First-principles data

[HISS] SrSn4Se2S3 (Immm): calculated VBM–CBM gap = 0.6 eV
[LDA] BaPb₃Se₄ (Cmmm): bulk modulus = 54 GPa
[HSE06] β-NiMn, ε_[001] = +1.5%, uniaxial: DOS within ~0.2 eV of EF = 0.133 states/eV per atom, spin polarization near the Fermi level = 100 %, highest spin magnetic moment among all atomic sites = 4.076 μ_B, strain energy = 0.708 meV/atom, longitudinal stress in uniaxial tension (+) or compression (−) = 1.716 GPa
[rVV10] VSnSSe3 (Cm), on the lattice of ZrSnSSe3 (remark: doubtful: the cells may differ in a second way, such as a distortion that only some of them made, so their differences needn't come from the stated change): minimum optical phonon frequency ω_min at the Γ point (imaginary modes negative) = 17.09 cm^-1
[PET-OMat-S (machine-learned potential)] AuBPAs (Pmm2): V/N = 17 A^3/atom
[PET-OMat-S (machine-learned potential)] MoRu₄Al₃ (P4/mmm): Hill shear modulus = 107.5 GPa, Hill-averaged Young's modulus = 278.0 GPa, C11 = 366.6 GPa, C12 = 160.3 GPa, C13 = 143.5 GPa, C33 = 384.1 GPa
[PBEsol] Cd₆S₃Se₂Te (P31m): minimum optical phonon frequency ω_min at the Γ point (imaginary modes negative) = 35.12 cm^-1, isotropic average of the lattice thermal conductivity tensor at 300 K = 4.840 W m⁻¹ K⁻¹, phonon thermal conductivity κph in the plane normal to c at 300 K = 4.802 W m⁻¹ K⁻¹, κL along the c axis at 300 K = 4.915 W m⁻¹ K⁻¹, orientation-averaged phonon thermal conductivity at 300 K for isotopically pure material = 4.917 W m⁻¹ K⁻¹
[BEEF-vdW] ZrPtSn (F4̄3m), ε_[001] = +3%, uniaxial: minimum optical phonon frequency ω_min at the Γ point (imaginary modes negative) = 150.1 cm^-1
[Stillinger-Weber (force field)] Cd3Zn2Se2Te3 (R3m): bulk modulus = 51 GPa
[r²SCAN] Mg₅S₃SeTe (Imm2), 1 GPa: minimum optical phonon frequency ω_min at the Γ point (imaginary modes negative) = 49.05 cm^-1, one-third of the trace of the high-frequency dielectric tensor = 4.180, n∞ (orientational average) = 2.044
[PBEsol] ScAlWO₆ (P3̄1c): V/N = 11 A^3/atom
[LDA] In2PSb (C2/m): E_form = 0.0 eV/atom
[EV93] Ag₂BiGaTe₄ (I4̄): harmonic average of the effective mass of holes over crystal directions = 0.544 m_e
[PBEsol] SrIrPdGa2 (I-4m2) (remark: without LO-TO splitting): highest Γ-point phonon frequency = 234 cm^-1
[PBEsol] Ge₂AlTaO₆ (R3̄m): polycrystalline transverse sound velocity = 3.637 km/s, Debye temperature derived from elastic moduli = 527.9 K
[PBEsol] AlIn₃SbAs₃ (Pm): Hill shear modulus = 25.46 GPa, Hill-averaged Young's modulus = 66.03 GPa, ν_VRH = 0.297, empirical-model Hv = 3.844 GPa, longitudinal sound velocity vl (polycrystalline) = 4.084 km/s, polycrystalline transverse sound velocity = 2.195 km/s
[HSE06+BSE] In₂GaAlO₆ (P6̄m2): index of refraction n at a wavelength of 589 nm accounting for electron-hole attraction = 1.987
[MS-PBEl] SrZn₂Al₂ (I4/mmm), using the LaZn₂Al₂ cell parameters: DOS within ~0.2 eV of EF = 0.348 states/eV per atom
[HISS] AlGaS₂F₂ (Pm): calculated VBM–CBM gap = 5.6 eV
[r²SCAN] TaMo₅ (Cmmm) (remark: without LO-TO splitting): highest Γ-point phonon frequency = 276 cm^-1
[r²SCAN] Cs₃RbPd₂Te₂Se₂ (P1): calculated VBM–CBM gap = 1.1 eV
[PET-OMat-S (machine-learned potential)] Sn₂Pb₂CGe₃ (Pmm2): Hill shear modulus = 23.16 GPa, Hill-averaged Young's modulus = 59.92 GPa, ν_VRH = 0.294, longitudinal sound velocity vl (polycrystalline) = 3.471 km/s, polycrystalline transverse sound velocity = 1.876 km/s, Debye temperature derived from elastic moduli = 205.8 K
[HSE06] Cd₅ZnSSe₅ (R3), +0.5% (0001) biaxial strain: V/N = 28 A^3/atom
[HSE06] BaRhAl₄Si₂ (P4/mmm): minimum optical phonon frequency ω_min at the Γ point (imaginary modes negative) = 106.3 cm^-1
[HSE06] CaPd₂As₃P (Imm2): E_form = -0.5 eV/atom
[PBEsol] Sr₂CaMg₆N₆ (P3̄1m): electron effective mass m* = 0.20 m_e
[HSE06] Y₃CuPbS₇ (P6₃): calculated VBM–CBM gap = 1.6 eV
[BEEF-vdW] gamma′-TiNi₃: E_form = -0.5 eV/atom [measured: TiNi3 (hexagonal, P63/mmc): formation enthalpy = -33.5 kcal/mol (298 K)]
[HSE06+D3(BJ)] In2SnSi3O11 (P1): minimum optical phonon frequency ω_min at the Γ point (imaginary modes negative) = 83.64 cm^-1
[PET-OMat-S (machine-learned potential)] TaTi2Ru (P4/mmm): C44 = 76.28 GPa, ν_VRH = 0.324, longitudinal sound velocity vl (polycrystalline) = 5.172 km/s, polycrystalline transverse sound velocity = 2.637 km/s, Debye temperature derived from elastic moduli = 348.5 K
[TPSS] Ag₃PSe₄ (P4̄3m): V/N = 26 A^3/atom
[r²SCAN] Ag₂SnTeO₆ (R3): electron effective mass m* = 0.25 m_e